Formula	Symmetry	System	Method	Remark	Result
MgPbSe2	R3m	(11-20) surface, 12.0 Å film	r2SCAN+rVV10	-	electron affinity 3.11 eV
Fe3RuY2 (10-10) surface	P63/mmc	4.4 Å thick	GGA-PBEsol	-	surface energy 1.55 J/m²
Al3PtMg3Ge2	P-62m	Pb incorporated on the Ge sublattice (Pb_Ge), site fraction 1/6	LAK	doubtful: it includes the strain energy of another functional's geometry	substitution energy 1.35 eV
ZnMgSSe	Cm	Cu incorporated on the Zn sublattice (Cu_Zn) (next to 1 S and 3 Se), site fraction 1/8	HSE06	-	computed widest gap near the Fermi level 2.084 eV; computed gap between filled and empty levels 0.000 eV; net spin moment of the cell 1 μB; largest spin moment on one atom 0.302 μB
Heusler InCu2Ce	-	neutral In vacancy (V_In), 32 atoms per supercell	r²SCAN	doubtful	net spin moment of the cell 7.11 μB
NiPt2Co3Si3	P3m1	-	SevenNet-0 (machine-learned potential)	-	lowest optical phonon at the zone centre (negative if imaginary) 65.02 cm⁻¹
ZrVN2	P4/mmm	-	r2SCAN+SOC	-	magnetic moment 0.54 μB per atom
CoFe4Mn4	I4/mmm	-	r²SCAN	-	magnetic moment 1.87 μB per atom
ScOF	P41212	-	HSE06	-	computed widest gap near the Fermi level 6.180 eV; computed gap between filled and empty levels 6.180 eV
ordered Cs0.5Li0.5I (001) surface	P4/nmm	10.5 Å thick	rev-vdW-DF2	-	surface energy 0.13 J/m²
BiMg8 (110) surface	I4/mmm	13.7 Å thick	GGA-PBEsol	-	surface energy 0.78 J/m²
BaSr2O	Fd-3m	K substituting for Sr, 1 in 16	GGA-PBEsol	doubtful	net spin moment of the cell 0.442 μB; largest spin moment on one atom 0.028 μB
MgSc2Hf	R-3m	-	r2SCAN+SOC	doubtful: it includes the strain energy of another functional's geometry	formation energy 0.01 eV per atom
ZnAgPd3	C2/m	neutral Ag-on-Zn antisite (Ag_Zn), 30 atoms per supercell	r²SCAN	-	mean outward shift of the defect site's first shell of neighbours 0.044 Å; largest shift of a host atom 0.104 Å
Ni4Pt5Co4 (100) surface	I4/m	9.4 Å thick	EAM (force field)	-	surface energy 2.46 J/m²
AgAuSr	Pnma	La incorporated on the Sr sublattice (La_Sr), site fraction 1/8	MACE-MPA-0 (machine-learned potential)	-	substitution energy -0.09 eV
perovskite SnBaO3	-	Mg incorporated on the Sn sublattice (Mg_Sn), site fraction 1/8	WC	doubtful: it includes the strain energy of another functional's geometry	substitution energy 0.71 eV
Cr2La3N6 (101) surface	I4/mmm	11.2 Å thick	HISS	doubtful: this k-mesh is coarse for a metal	work function 4.10 eV
BiSb3S8	Cm	-	r2SCAN+D3(BJ)	doubtful	hole mass (harmonic mean over directions) 0.319 m_e
AlHf2N MAX phase	P63/mmc	neutral Al-on-Hf antisite (Al_Hf), 32 atoms per supercell	GGA-PBEsol	-	density of states within about 0.4 eV of the Fermi level 0.332 states/eV per atom
W5NbTaAl	Pm	-	MACE-MPA-0 (machine-learned potential)	-	transverse speed of sound in a polycrystal 2.452 km/s; elastic Debye temperature 323.7 K
BiSc2O (001) surface	P4/nmm	8.3 Å thick	mBEEF	doubtful: it includes the strain energy of another functional's geometry	surface energy 0.54 J/m²
FeNbS5	P21/m	isolated sheet, number of layers: 1	rVV10	-	magnetic moment 0.22 μB per atom
Y3AlN	Pm-3m	Sn substituting for Al, 1 in 8	r2SCAN+SOC	-	density of states within about 0.4 eV of the Fermi level 0.412 states/eV per atom
Ni2YbSi2	I4/mmm	Ag incorporated on the Ni sublattice (Ag_Ni), site fraction 1/10	BEEF-vdW	-	density of states within about 0.4 eV of the Fermi level 0.595 states/eV per atom
InZnY2	-	(110) surface slab, t ≈ 10 Å, outermost In atoms replaced with Al	r²SCAN	-	computed band gap 0.00 eV
In5NP4	R3m	(11-20) surface, 8.1 Å film	GGA-PBEsol	-	ionization energy 5.31 eV
SnAg2Se3	-	(010) surface slab, approx. thickness: 13 Å, orientation: {110} (parent cubic basis), substitution: Te for outermost Se	BEEF-vdW	-	work function 4.81 eV
Pd2HfMg	Fm-3m	Ti incorporated on the Hf sublattice (Ti_Hf), site fraction 1/8	PET-OMat-S (machine-learned potential)	-	substitution energy 0.43 eV
Ge3SeTe2 (11-20) surface	P3m1	6.1 Å thick	LDA	doubtful: it includes the strain energy of another functional's geometry	surface energy 0.51 J/m²
FeAl5	P21/m	neutral Al vacancy (site 4 of 4), 36-atom cell	AM05	-	density of states within about 0.4 eV of the Fermi level 0.426 states/eV per atom
Ti2TaAl3	Cmmm	-	PET-OMAD-S (machine-learned potential)	-	lowest optical phonon at the zone centre (negative if imaginary) 182.1 cm⁻¹